r²SCAN+rVV10 predicts that the band of the bend of SiH bonded to two N and O (the higher in wavenumber of 2 such; one mode per cell) at the reacting site after the step Hf-O-H* + SiH(NMe2)3 → Hf-O-SiH(NMe2)2* + HNMe2 (earlier: HfCl4 binds at O-H and loses Cl as HCl, then H2O replaces the grafted group's Cl with OH, releasing HCl (three times)) on α-cristobalite SiO2(101) with 4.9 single silanols per nm² (1.6 nm² cell) (remark: such values missed their lab check in r2SCAN+rVV10; the product may have lower forms) has a harmonic wavenumber of 874 cm-1.

GGA-PBEsol gives the band of the Si-Cl stretch of Cl bonded to Si (mixed with the symmetric Ru-Si stretch of Si bonded to Cl and three Ru; one mode per cell) at the reacting site before the step SiH2Cl* → SiH2* + Cl* (earlier: SiH2Cl2 dissociates at its bond to Cl) on pristine Ru(0001) slab (lateral cell size 1.0 nm²) (remark: such values missed their lab check in r2SCAN+rVV10; two H had left the Si atom beforehand, which the equation doesn't show) a harmonic wavenumber of 619 cm-1.

rev-vdW-DF2 gives the dissociation of adsorbed SiBr<sub>2</sub>I<sub>2</sub> into adsorbed SiBr<sub>2</sub>I and I on Si/Ti-terminated C54 TiSi<sub>2</sub>(131) (a < b < c setting) (remark: this method missed its lab check; it probably has a faster way to split; a reactant or product has no intact minimum; further bonds break past the saddle) an energy of the transition state relative to the gas-phase reactant of -2.78 eV.

r²SCAN-D4/SMD//B3LYP-D4 with no outer waters gives the aqueous conversion of [Ca(C2H3O2)(OH)(H2O)4] (distorted capped octahedral, singlet, ligand bound by 2 carboxyl O) to [Ca(C2H3O2)(OH)(H2O)5] (capped trigonal prismatic, singlet, ligand bound by 1 carboxyl O) (balanced by liquid water; ligand, in any protonation state: acetate) (remark: not checked against measurements) a standard Gibbs energy change at 25 °C of 1.4 kJ/mol.

r²SCAN on HSE06 geometries gives the complex formed by an O vacancy defect and substitutional S on the O site (Vac<sub>O</sub>–S<sub>O</sub>) in monoclinic hafnium(IV) oxide (space group #14) (charge +1, spin 1/2, on the O site with 3 Hf at a mean 2.08 Å and the O site with 3 Hf at a mean 2.08 Å, about C1 symmetry, nucleus: Hf with 6 O at 2.03 to 2.24 Å and 1 S at 3.24 Å, 3.43 Å from the atom with the most spin) a net spin on the atom (in its Voronoi cell) of 0.215 electrons.

r²SCAN+rVV10 gives sphalerite-structure AlN:(Zn,Ge) with 12.5 at.% Zn and 12.5 at.% Ge relative to all cations (zero external stress, random alloy modelled by one Al<sub>36</sub>Zn<sub>6</sub>Ge<sub>6</sub>N<sub>48</sub> SQS) a volume per cation site of 21.25 Å³.

DD-RSH-CAM gives a C interstitial (C<sub>i</sub>) in ordered Mg<sub>0.75</sub>Cd<sub>0.25</sub>Te (space group #215) (alloy with an ordered atomic arrangement) a distance from the C atom to its nearest neighbour, Te (charge +3) of 2.10 Å, a distance from the C atom to its nearest neighbour, Mg (charge +1) of 2.05 Å, a distance from the C atom to its nearest neighbour, Te (charge 0) of 2.03 Å, a distance from the C atom to its nearest neighbour, Mg (charge -1) of 2.14 Å and a distance from the C atom to its nearest neighbour, Mg (charge -2) of 2.10 Å.

r²SCAN predicts that an O atom (bonded to 1 In and 3 Zn; 3.85 Å from the defect) at two interstitial H from a split H2 (charge 0; as one H on metal and a hydroxyl; the metals nearest to either H are In at 1.9 Å, Zn at 2.4 Å, Zn at 2.4 Å, Zn at 2.5 Å and Zn at 2.5 Å) in amorphous In-Ga-Zn oxide (In:Ga:Zn = 2:1:2) (remark: such values missed their lab check; a learned potential made the glass) has a quadrupole coupling C_Q of ¹⁷O of -3.58 MHz and a field-gradient asymmetry η of 0.42.